First-principles data

[r2SCAN on HSE06 geometries] magnesium oxide (MgO), vacancy-lithium pair (V_O–Li_Mg), charge 0, spin 1/2, about C4v symmetry, nucleus: O with 6 Mg at 2.09 to 2.13 Å, 3.67 Å from the atom with the most spin, mean of 4 alike (remark: in a test radical the isotropic part was over 25% off the all-electron value): ¹⁷O isotropic hyperfine coupling constant = -16.0 MHz, ¹⁷O anisotropic hfi parameter (A∥ − a)/2 = -3.16 MHz
[PBEsol on HSE06 geometries] monoclinic HfO2 (P21/c), C on O's site next to Zr on Hf's site, charge -1, spin 1/2, on the O site with 4 Hf at a mean 2.20 Å, about C1 symmetry, nucleus: O with 4 Hf at 2.15 to 2.23 Å, 2.68 Å from the atom with the most spin (remark: this charge is never the stable one): ¹⁷O isotropic hyperfine coupling constant = -9.20 MHz, ¹⁷O anisotropic hfi parameter (A∥ − a)/2 = -6.32 MHz, e²qQ/h for ¹⁷O = -0.66 MHz, Voronoi atomic spin population ρ = 0.042 electrons
[PBEsol on HSE06 geometries] zinc oxide (ZnO), zinc-site lead (Pb_Zn), charge +1, spin 1/2, about C3v symmetry, nucleus: O with 3 Zn at 2.00 to 2.01 Å and 1 Pb at 2.19 Å, 2.19 Å from the atom with the most spin, mean of 4 alike: ¹⁷O isotropic hyperfine coupling constant = -60.0 MHz, ¹⁷O anisotropic hfi parameter (A∥ − a)/2 = -22.5 MHz, e²qQ/h for ¹⁷O = -1.74 MHz, Voronoi atomic spin population ρ = 0.142 electrons
[HSE] β-gallium oxide, oxygen-titanium pair (O_i–Ti_Ga), charge 0, spin 1/2, on the Ga site with 6 O at a mean 2.00 Å, about C1 symmetry, nucleus: O with 3 Ga at 1.81 to 1.96 Å, 4.35 Å from the atom with the most spin (remark: this charge is never the stable one): ¹⁷O isotropic hyperfine coupling constant = -16.6 MHz, ¹⁷O anisotropic hfi parameter (A∥ − a)/2 = -4.94 MHz, e²qQ/h for ¹⁷O = 6.47 MHz, ηQ = 0.16, Voronoi atomic spin population ρ = 0.027 electrons, s-orbital spin population in the atom's PAW sphere = 0.002 electrons
[HSE] m-zirconia, germanium-fluorine pair (Ge_Zr–F_O), charge 0, spin 1/2, on the O site with 3 Zr at a mean 2.09 Å, about C1 symmetry, nucleus: O with 3 Zr at 2.12 to 2.24 Å and 1 Ge at 2.23 Å, 2.23 Å from the atom with the most spin (remark: this charge is never the stable one): ¹⁷O isotropic hyperfine coupling constant = -85.0 MHz, ¹⁷O anisotropic hfi parameter (A∥ − a)/2 = -15.0 MHz, e²qQ/h for ¹⁷O = -1.68 MHz, ηQ = 0.51, Voronoi atomic spin population ρ = 0.102 electrons, s-orbital spin population in the atom's PAW sphere = 0.010 electrons
[HSE] corundum (alumina), zirconium-fluorine pair (Zr_Al–F_O), charge +1, spin 1/2, about C1 symmetry, nucleus: O with 4 Al at 1.89 to 2.02 Å, 3.04 Å from the atom with the most spin: ¹⁷O isotropic hyperfine coupling constant = -11.9 MHz, ¹⁷O anisotropic hfi parameter (A∥ − a)/2 = -1.30 MHz, e²qQ/h for ¹⁷O = 2.51 MHz, ηQ = 0.15, Voronoi atomic spin population ρ = 0.012 electrons, s-orbital spin population in the atom's PAW sphere = 0.001 electrons
[DD-PBE0 on HSE06 geometries] C-type yttrium oxide, silicon-germanium pair (Si_Y–Ge_Y), charge +1, spin 1/2, on the Y site with 6 O at a mean 2.28 Å and the Y site with 6 O at a mean 2.28 Å, about C1 symmetry, nucleus: O with 3 Y at 2.17 to 2.24 Å, 2.59 Å from the atom with the most spin, the lower in isotropic coupling's size of 2 such (remark: this charge is never the stable one): ¹⁷O isotropic hyperfine coupling constant = -40.1 MHz, ¹⁷O anisotropic hfi parameter (A∥ − a)/2 = -9.68 MHz, e²qQ/h for ¹⁷O = -1.84 MHz, Voronoi atomic spin population ρ = 0.073 electrons
[r2SCAN on HSE06 geometries] InGaZnO4 (P2/m), W on In's site next to Zn on Ga's site, Ga and Zn ordered in rows, charge +1, spin 1/2, on the In site with 6 O at a mean 2.19 Å, about C1 symmetry, nucleus: O with 1 W at 2.03 Å, 1 Zn at 2.04 Å and 2 In at 2.21 to 2.24 Å, 2.03 Å from the atom with the most spin (remark: in a test radical the isotropic part was over 25% off the all-electron value): ¹⁷O isotropic hyperfine coupling constant = -8.99 MHz, ¹⁷O anisotropic hfi parameter (A∥ − a)/2 = -4.42 MHz
[r2SCAN on HSE06 geometries] ZrSiO4 (I41/amd), P on Si's site next to a vacancy of Zr, charge 0, spin 1/2, about C1 symmetry, nucleus: O with 1 Si at 1.61 Å and 2 Zr at 2.15 to 2.28 Å, 2.75 Å from the atom with the most spin (remark: this charge is never the stable one; in a test radical the isotropic part was over 25% off the all-electron value): ¹⁷O isotropic hyperfine coupling constant = -2.70 MHz, ¹⁷O anisotropic hfi parameter (A∥ − a)/2 = -5.60 MHz
[PBEsol on HSE06 geometries] HZO (HfZrO4) (Pc, monoclinic), vacancy-magnesium pair (V_O–Mg_Hf), polar orthorhombic phase, Hf and Zr in alternate (001) planes, charge -1, spin 1/2, on the O site with 2 Hf and 1 Zr at a mean 2.11 Å, about C1 symmetry, nucleus: O with 1 Hf at 2.07 Å and 2 Zr at 2.07 to 2.17 Å, 4.21 Å from the atom with the most spin: ¹⁷O isotropic hyperfine coupling constant = -13.0 MHz, ¹⁷O anisotropic hfi parameter (A∥ − a)/2 = -1.58 MHz, e²qQ/h for ¹⁷O = -1.23 MHz, Voronoi atomic spin population ρ = 0.028 electrons
[HSE] rutile germanium dioxide (P42/mnm, tetragonal), germanium-site manganese (Mn_Ge), charge 0, spin 3/2, about D2h symmetry, nucleus: O with 2 Ge at 1.88 Å and 1 Mn at 1.91 Å, 1.91 Å from the atom with the most spin, mean of 2 alike: ¹⁷O isotropic hyperfine coupling constant = 2.72 MHz, ¹⁷O anisotropic hfi parameter (A∥ − a)/2 = 2.25 MHz, e²qQ/h for ¹⁷O = 8.08 MHz, ηQ = 0.15, Voronoi atomic spin population ρ = -0.001 electrons, s-orbital spin population in the atom's PAW sphere = -0.001 electrons
[r2SCAN on HSE06 geometries] hafnium silicate (HfSiO4) (I41/amd, tetragonal), hafnium-site titanium (Ti_Hf), charge +1, spin 1/2, about C1 symmetry, nucleus: O with 1 Si at 1.61 Å, 1 Hf at 2.21 Å and 1 Ti at 2.23 Å, 2.5 Å from the atom with the most spin (remark: in a test radical the isotropic part was over 25% off the all-electron value): ¹⁷O isotropic hyperfine coupling constant = -7.87 MHz, ¹⁷O anisotropic hfi parameter (A∥ − a)/2 = -9.89 MHz
[PBEsol on HSE06 geometries] sinoite (disilicon dinitride oxide), silicon-site cobalt (Co_Si), charge 0, spin 5/2, about C1 symmetry, nucleus: O with 1 Si at 1.60 Å and 1 Co at 1.78 Å, 1.78 Å from the atom with the most spin: ¹⁷O isotropic hyperfine coupling constant = -16.9 MHz, ¹⁷O anisotropic hfi parameter (A∥ − a)/2 = -2.12 MHz, e²qQ/h for ¹⁷O = -3.15 MHz, Voronoi atomic spin population ρ = 0.311 electrons
[DD-PBE0 on HSE06 geometries] alpha-quartz silica, silicon-site technetium (Tc_Si), charge 0, spin 1/2, about C2 symmetry, nucleus: O with 2 Si at 1.62 Å, 3.5 Å from the atom with the most spin, mean of 2 alike (remark: the ground state is unsure): ¹⁷O isotropic hyperfine coupling constant = -0.44 MHz, ¹⁷O anisotropic hfi parameter (A∥ − a)/2 = -0.28 MHz, e²qQ/h for ¹⁷O = -5.48 MHz, Voronoi atomic spin population ρ = 0.000 electrons
[DD-PBE0 on HSE06 geometries] bixbyite In2O3 (Ia-3), Au on In's site, charge +1, spin 1/2, on the In site with 6 O at a mean 2.18 Å, about Ci symmetry, nucleus: O with 1 Au at 2.03 Å and 3 In at 2.22 to 2.27 Å, 2.03 Å from the atom with the most spin, mean of 4 alike (remark: this charge is never the stable one): ¹⁷O isotropic hyperfine coupling constant = -7.68 MHz, ¹⁷O anisotropic hfi parameter (A∥ − a)/2 = -4.77 MHz, e²qQ/h for ¹⁷O = -7.47 MHz, Voronoi atomic spin population ρ = 0.024 electrons
[PBEsol on HSE06 geometries] cassiterite (tin dioxide), tin-site manganese (Mn_Sn), charge +1, spin 2, about C2v symmetry, nucleus: O with 1 Mn at 2.05 Å and 2 Sn at 2.25 Å, 2.05 Å from the atom with the most spin: ¹⁷O isotropic hyperfine coupling constant = -3.44 MHz, ¹⁷O anisotropic hfi parameter (A∥ − a)/2 = -15.1 MHz, e²qQ/h for ¹⁷O = -0.78 MHz, Voronoi atomic spin population ρ = 0.390 electrons
[HSE] hexagonal La2O3 (P-3m1), Si on La's site next to a vacancy of O, charge +2, spin 1/2, on the O site with 6 La at a mean 2.73 Å, about Cs symmetry, nucleus: O with 4 La at 2.35 to 2.45 Å, 2.35 Å from the atom with the most spin: ¹⁷O isotropic hyperfine coupling constant = -6.50 MHz, ¹⁷O anisotropic hfi parameter (A∥ − a)/2 = -0.93 MHz, e²qQ/h for ¹⁷O = -0.77 MHz, ηQ = 0.27, Voronoi atomic spin population ρ = 0.008 electrons, s-orbital spin population in the atom's PAW sphere = 0.001 electrons
[r2SCAN on HSE06 geometries] rutile TiO2 (P42/mnm), Os on Ti's site, charge +3, spin 1/2, about D2h symmetry, nucleus: O with 3 Ti at 1.93 to 2.00 Å, 3.5 Å from the atom with the most spin, mean of 4 alike (remark: in a test radical the isotropic part was over 25% off the all-electron value): ¹⁷O isotropic hyperfine coupling constant = -0.18 MHz, ¹⁷O anisotropic hfi parameter (A∥ − a)/2 = -0.75 MHz